First-principles data

We ran rev-vdW-DF2 on the formation of 2 CH2* from adsorbed C2H4 on the Si-terminated (011) facet of PtSi (axis lengths c > a > b) (remark: not checked against measurements) and found that its reaction energy relative to isolated adsorbed species, without coadsorbate interactions is 1.33 eV.
When the reaction aniline → C6H6N* + H* (by C-H scission) on clean (110) surface of molybdenum (1.12 nm² cell, gas at 10 Pa) is calculated with transition-state theory on r²SCAN+rVV10 (remark: this method missed its lab check on sticking probabilities; assumes that the H is carried off; with estimated vibrations), the base-10 logarithm of the per-site net rate in s⁻¹ at 150 °C, assuming no competing reactions is 3.7, the base-10 logarithm of the per-site net rate in s⁻¹ at 250 °C, assuming no competing reactions is 4.4, the base-10 logarithm of the per-site net rate in s⁻¹ at 350 °C, assuming no competing reactions is 4.3 and the base-10 logarithm of the per-site net rate in s⁻¹ at 450 °C, assuming no competing reactions is 4.3.
When pristine Si-terminated (112) surface of C11b MoSi2 (cut with its top layer 0.67 Å above the next (Si) layer, primitive surface cell) is calculated with LAK + Boltzmann transport (remark: the same calculation in r2SCAN missed its lab check on pure metals), the complement of the specularity parameter, 1 - p (0 for specular scattering) is 0.752, the surface-scattering contribution to the resistivity–thickness product per surface, thick-film limit, averaged over current directions is 103.38 μΩ cm nm, the thickness-normalized surface resistivity contribution, Δρ·t per surface, thick film, [11-1] current direction is 182.71 μΩ cm nm, the thickness-normalized surface resistivity contribution, Δρ·t per surface, thick film, [1-10] current direction is 22.05 μΩ cm nm, the 1 - p, unrelaxed (0 for a specular surface) is 0.756 and the (ρ_film − ρ0)·t/2 for a thick film with two identical, totally diffuse surfaces is 137.41 μΩ cm nm.
When the H + Sc system (two neutral atoms in free space) (lowest electronic state found, head-on collision, by centre-of-mass energy) is calculated with scalar-relativistic Hartree-Fock (remark: not checked against measurements), the r_min(E = 1 eV) is 1.289 Å, the r_min(E = 3 eV) is 1.149 Å, the r_min(E = 10 eV) is 0.904 Å, the r_min(E = 30 eV) is 0.660 Å, the r_min(E = 100 eV) is 0.4423 Å and the r_min(E = 300 eV) is 0.2766 Å.
We ran HSE06 on r²SCAN+rVV10 geometries on a freestanding (100)-oriented tetragonal HfO2 (P42/nmc) thin film with a thickness of 5 cation layers (indexed on a 3.6 × 3.6 × 5.2 Å cell, bare) (remark: not checked against measurements; the k-mesh can miss a band edge) and found that its electron affinity from the bulk CBM, averaged over both surfaces is 0.59 eV.
We ran TASK on Al_Ga with added F near the a-Al2O3/a-InGaZnO4 interface (2.2 Å into the amorphous InGaZnO4 from interface 1) (remark: one site in one model; shallow levels aren't counted) and found that its equilibrium charge state over the entire bandgap of amorphous InGaZnO4 is -1 e.
We ran r²SCAN on the 10 O atoms (those within 4 Å of the defect) at interstitial H (charge -1; as H on metal; nearest metals Zn at 1.7 Å, In at 2.0 Å, In at 2.6 Å, Zn at 3.0 Å and Ga at 3.1 Å) in In-Ga-Zn oxide (amorphous, 5:1:6 metal atomic ratio) (remark: not checked against measurements; a learned potential made the glass; usually not the lowest form at this charge; without the cell's charged background, about 0.2 eV higher per unit of positive charge) and found that its mean initial-state ΔEB(O 1s) relative to the same atoms with no defect is 0.15 eV.
We ran RPBE on Mn solute atom at the Σ3 (112) symmetric tilt grain boundary about [1-10] in fcc Rh (one solute atom per 0.71 nm²) (remark: the same calculation in r2SCAN missed its lab check) and found that its segregation energy at the preferred site with respect to the substitutional position in bulk Rh (negative = exothermic) is -0.03 eV.
When the second transition state in the aqueous cleavage of the Si-N bond of Si(NH2)3-NHSiH3 (a cluster model of silicon nitride) by HF with H3PO4 (3 further explicit waters, etchant at 1 mol/L, its parts already together, associative path; at this point: H transfer) is calculated with B3LYP-D4/C-PCM, the Si–N_LG distance (LG: leaving group) is 1.708 Å and the abs(ν_imag) is 930 1/cm.
We ran PW6B95-D3(BJ)//ωB97X-D3(BJ) on the gas-phase reaction MoH2Cp2 + Si(OH)4 → MoH2(OSi(OH)3)Cp + CpH (second reactant: a molecular model of a silanol, in a model with no Si-H; surface modeled: silica) (remark: not checked against measurements) and found that its enthalpy of reaction at 298 K is 145.0 kJ mol⁻¹.
When the reaction Zn* + F* + HCl(g) → ZnCl* + HF(g) at a top Zn atom (originally bonded to 5 F) on ZnF2 (110) (1.65 nm² cell) is calculated with ωB97M-V//r²SCAN+rVV10 (remark: not checked against measurements), the reaction energy of the ligand's uptake is -0.29 eV.
We ran r²SCAN with HSE06 band edges on the zinc interstitial in corundum (aluminum oxide) (with the pure elements as reservoirs) (remark: a lower state may be missing; not checked against measurements) and found that its defect formation enthalpy with the Fermi energy at midgap is 5.27 eV and its most stable charge state with the Fermi level at midgap is 2 e.
We ran r²SCAN+rVV10 on pseudomorphic Ni on Pd(110) (remark: this method missed its lab check on wetting; the program warned about an electronic state; the slab's magnetism may be an artefact) and found that its ΔEf (ML 1) per atom vs. unstrained bulk metal, negative for wetting is 0.00 eV, its γ(1 ML/substrate) − γ(bare substrate), with μ_metal = E_bulk is 0.01 J m-2 and its adsorption energy per atom of the first monolayer, free-atom reference (positive = exothermic) is 4.84 eV.
We ran CCSD(T)//ωB97X-D3(BJ) on gaseous SbHBr (name: bromohydridoantimony) (remark: not checked against measurements) and found that its first vertical ionization energy is 8.30 eV, its IE_ad is 8.28 eV, its vertical electron affinity is 1.56 eV, its EA_adiab is 1.72 eV and its E(neutral) − E(anion) at the anion's equilibrium geometry is 1.75 eV.
We ran PBE0-D3(BJ)//ωB97X-D3(BJ) on the gas-phase dissociative ionization e⁻ + NHSiMe3 → (CH3)3SiN + H⁺ + 2 e⁻ (parent molecule: trimethylsilylaminyl radical) (remark: not checked against measurements) and found that its thermochemical threshold at 0 K is 17.64 eV.
When the fcc Ir(111)/NaCl-type TiN(001) (4 atomic layers)/fcc Ir(111) stack (listed from the bottom up, matched at 16:11:16 surface cells, strained by up to 2.4%, each crystal's close-packed rows turned from the last one's by 4° then 4°, the two leads aligned) is calculated with PBEsol + Landauer transport (remark: the same calculation in r2SCAN missed its lab check on sharp joins of pure metals; an idealized interface; a lower structure may exist), the RA is 2.51 fΩ m², the mean electron reflectance is 82.8 % and the specific Landauer conductance (per unit area) is 0.3307 ×10¹⁵ S/m².
When an O atom (bonded to 4 In at 2.16 to 2.35 Å) in amorphous In2O3 (defect-free, quenched sample 1) is calculated with r²SCAN (remark: such values missed their lab check; a learned potential made the glass), the oxygen-17 quadrupolar coupling C_Q is 1.28 MHz and the quadrupole asymmetry parameter η is 0.23.
We ran r²SCAN+rVV10 on the reaction O-H* + Ru(tmm)(CO)3 → O-Ru(CO)3(tmm·H)* (Ru(tmm)(CO)3 = tricarbonyl(trimethylenemethane)ruthenium) at a full inhibitor layer of pivalic acid (bound by tBuCOOH + OH* → C5H9O2* + H2O; 2.8 per nm²) on amorphous SiO2 surface bearing 4.1 OH groups per nm² (1.45 nm² cell) (remark: not checked against measurements; one patch of a glass that a learned potential made; the slab has a lower form) and found that its energy of the transition state with respect to the separated reactants is 1.74 eV, its activation barrier relative to the adsorbed state is 2.38 eV, its TS energy on the inhibited surface relative to that on the uninhibited surface, each at its best site is 1.58 eV and its adsorbed-product state energy with respect to the isolated reactants is 0.38 eV.
We ran r²SCAN on β-Ga2O3 (space group C2/m) doped with 3.2×10²¹ cm⁻³ Sn (8.33% substitution on the Ga sublattice) (periodic array of neutral dopants, site beside 6 O, at the undoped r2SCAN lattice, site symmetry m, no spin-orbit coupling) (remark: not checked against measurements) and found that its v_doped/v_undoped (band velocity at the Fermi surface, supercell folding corrected) is 0.97, its unfolded spectral weight at the Fermi wave vector kF is 89 %, its Sn character of the band at the Fermi surface is 13 % and its projected weight of the undoped band on the atom to be replaced, at the Fermi surface is 4.0 %.
When a Zn atom (neighbours O at 1.86, 1.91, 1.98 and 2.11 Å; nearest metal Zn at 2.72 Å) in amorphous In-Ga-Zn oxide (In:Ga:Zn = 2:1:1) (defect-free, quenched sample 3) is calculated with LAK ΔSCF on r²SCAN geometries (remark: not checked against measurements; a learned potential made the glass), the core-electron binding energy shift ΔCEBE of Zn 2p from the Zn mean in the defect-free film is 0.02 eV.
We ran ωB97M-V/C-PCM//B3LYP-D4 on the aqueous cleavage of the Si-Si bond of Si(BH3⁻)(SiH3)(OH)-SiH3 (a cluster model of silicon with boron) by water (3 further explicit waters, in pure water, an alternative to the lowest path found, direct path with no adduct) (remark: this method missed its lab check) and found that its effective activation Gibbs energy at 25 °C (maximum rise above the lowest preceding minimum, reactants included) is 122.4 kJ mol⁻¹.
We ran rev-vdW-DF2//r²SCAN+rVV10 on the reaction [C4H7O]* + HfCp2Me2 → Me* + [C4H7O]Hf(C5H5)2Me* (HfCp2Me2 = bis(cyclopentadienyl)dimethylhafnium) at a full inhibitor layer of butanal (bound by butanal → C4H7O* + ½ H2; 4.0 per nm²), less one molecule per cell, on clean (110) surface of tungsten (1.48 nm² cell) (remark: not checked against measurements) and found that its energy of the transition state with respect to the separated reactants is 0.38 eV, its activation barrier relative to the adsorbed state is 1.14 eV and its adsorbed-product state energy with respect to the isolated reactants is -1.07 eV.
We ran r²SCAN molecular dynamics on one impact of a neutral 25 eV Ar atom on bare p(2×2)-reconstructed Si0.5Ge0.5(100) surface with buckled dimers (incident along the normal, aimed at a point 0.1 Å from the highest atom, which is Ge, on a line that passes 0.09 Å from Ge at the top and 1.84 Å from Ge 1.7 Å below the top, slab at 0 K, depths below the host's highest atom, negative above it) (remark: one trajectory, not a mean) and found that its projectile dNN (t = 1.2 fs) is 3.87 Å, its projectile dNN (t = 7.1 fs) is 3.22 Å, its projectile dNN (t = 13.1 fs) is 2.58 Å, its projectile dNN (t = 19.2 fs) is 1.95 Å, its projectile dNN (t = 26.6 fs) is 1.49 Å and its projectile dNN (t = 31.3 fs) is 1.68 Å.
We ran PBEsol (partly with r²SCAN force constants) + T-matrix and Boltzmann transport on a titanium substitutional in diamond cubic silicon (space group Fd-3m, cubic) (neutral) (remark: the same calculation in r2SCAN missed its lab check; rough, as it's largely extrapolated to long waves; from a small supercell, whose images affect the defect strongly) and found that its phononic thermal conductivity at 300 K with 1 × 10²¹ defects per cubic centimetre is 20.8 W/m-K.
When vapor-phase RuI2(CO)2 splitting into neutral RuI2(CO) and CO fragments is calculated with ωB97M-V//ωB97X-D3(BJ) (remark: not checked against measurements), the BDE(0 K) is 1.58 eV.
When an adlayer of CuCp on Al-terminated θ-CuAl2(001) (1.46 nm² cell) is calculated with RPBE//rev-vdW-DF2 (remark: not checked against measurements), the adsorbate formation energy averaged over the layer, 0.7 nm⁻², with chemical potentials set by Cu(s), CH4(g) and H2(g) is 6.49 eV, the adsorbate formation energy averaged over the layer, 1.4 nm⁻², with chemical potentials set by Cu(s), CH4(g) and H2(g) is 6.54 eV, the adsorbate formation energy averaged over the layer, 2.1 nm⁻², with chemical potentials set by Cu(s), CH4(g) and H2(g) is 6.55 eV, the adsorbate formation energy averaged over the layer, 2.7 nm⁻², with chemical potentials set by Cu(s), CH4(g) and H2(g) is 6.58 eV, the adsorbate formation energy averaged over the layer, 3.4 nm⁻², with chemical potentials set by Cu(s), CH4(g) and H2(g) is 6.80 eV and the adsorbate formation energy averaged over the layer, 4.1 nm⁻², with chemical potentials set by Cu(s), CH4(g) and H2(g) is 6.99 eV.
When Sc/P co-substituted Pca2₁ HfO2 (Sc on 9.38% of cation sites, P on 9.38% of cation sites) (stress-free, one quasi-random Hf26Sc3P3O64 cell) is calculated with r²SCAN (remark: not checked against measurements), the average high-frequency dielectric constant ε∞ is 4.47.
When the bcc Mo(110) / C54 TiSi2(001) junction (listed from the bottom up, matched at 11:4 surface cells, strained by up to 2%, each crystal's close-packed rows turned from the last one's by 12°, with a the shortest axis and c the longest) is calculated with RPBE (remark: the same calculation in r2SCAN missed its lab check; an idealized interface), the work of adhesion between the lower Mo and the upper TiSi2 is 3.53 J m-2.
When the ligand transfer Cl* + HCOOH → HCOO* + HCl, which hands HCOO to a top Mg atom (originally bonded to 5 Cl) on MgCl2 (10-14) (1.56 nm² cell) is calculated with r²SCAN+rVV10, the q_Bader(Mg, reacting atom) at the TS is 1.75 e, the q_Bader(Cl, reacting atom) at the TS is -0.41 e and the q_Bader(H, reacting atom) at the TS is 0.37 e.
When an O atom (bonded to 2 In and 1 Ga; 3.93 Å from the defect) at an O vacancy (charge +2; the missing O was bonded to 1 Ga and 2 Zn; nearest metals Zn at 1.9 Å, Ga at 2.1 Å, Zn at 2.6 Å, Zn at 2.8 Å and Zn at 3.3 Å) in amorphous InGaZnO4 is calculated with r²SCAN (remark: such values missed their lab check; a learned potential made the glass), the oxygen-17 quadrupolar coupling C_Q is 5.43 MHz and the quadrupole asymmetry parameter η is 0.53.
When the gas-phase dissociative ionization e⁻ + P(NCO)3 → P(NCO)2 + NCO⁺ + 2 e⁻ is calculated with PBE0-D3(BJ)//ωB97X-D3(BJ) (remark: not checked against measurements), the thermochemical threshold at 0 K is 15.29 eV.
We ran HSE06 on r²SCAN geometries on an O atom (bonded to 1 Ga and 2 Zn; 2.60 Å from the defect) at interstitial H (charge -1; as H on metal; nearest metals Ga at 1.6 Å, Zn at 1.9 Å, Zn at 2.6 Å, Ga at 2.7 Å and Ga at 3.1 Å) in amorphous In-Ga-Zn oxide (In:Ga:Zn = 1:3:6) (remark: such values missed their lab check; a learned potential made the glass; usually not the lowest form at this charge) and found that its oxygen-17 quadrupolar coupling C_Q is 3.24 MHz.